Computed values

Boltzmann equation in the hybrid HSE06 gives V2GaO6 [Cm] (temperature: 300) an avg. phonon linewidth/frequency (300 K, BTE, HSE06) of 9.89 %.

hybrid DFT (HSE06) gives CdTi2O5 [Cmcm] a high-frequency relative permittivity of 3.48, a lowest zone-centre optical mode frequency of 77 1/cm and a highest phonon frequency at Γ with the non-analytical term correction of 1075 1/cm.

r2SCAN+rVV10 gives SnTi3 [Pm-3m] a formation energy of -0.32 eV per atom.

derived from AMSET without the carriers' screening of phonons (r2SCAN's bands fitted to HSE06's, with spin-orbit coupling), and from the phonons' Boltzmann equation (r2SCAN+rVV10) predicts that AlSe [P6_3/mmc] has a peak p-type ZT at 600 K with the lattice thermal conductivity scaled from 300 K of 0.041.

DFT (r2SCAN) gives a (121)-oriented surface of cementite-type Fe3B a vacuum work function of 4.53 eV.

r2SCAN+U predicts that the (01-12) surface of delafossite CuFeO2 [R-3m] has an ionization potential of 5.40 eV.

DFT (r2SCAN) gives Sn3InY2 [Cmmm] a V/N of 25.9 Å^3/atom.

r2SCANh predicts that Zn3MgTe4 [I-42m] has a formation energy of -0.73 eV per atom.

DFT (PBEsol) predicts that Y2Co2Zn [Immm] has a V/N of 17.5 Å^3/atom.

SCAN gives zincblende ZnTe a formation energy of -0.48 eV per atom. As measured, it has a formation enthalpy of -28.1 kcal/mol (298 K).

r2SCAN+U predicts that the (001) surface of NiGaCrO4 [P4122] has a specific surface energy of 1.73 J/m².

Boltzmann equation in r2SCAN+rVV10 predicts that AcSeBr [P2_1/c] has a fraction of the phonon thermal conductivity carried by interband tunneling at room temperature (r2SCAN BTE) of 12.00 %, a lattice thermal conductivity anisotropy κ_max/κ_min at room temperature (dispersion-corrected r2SCAN) of 1.8, a smallest principal value of the lattice thermal conductivity tensor at room temperature from r²SCAN with van der Waals interactions of 0.71 W/(m K), a mean phonon Γ/ω (r2SCAN+vdW, 300 K) of 2.6 % and an average lattice thermal conductivity at room temperature from the Boltzmann transport equation with r2SCAN of 0.95 W/(m K).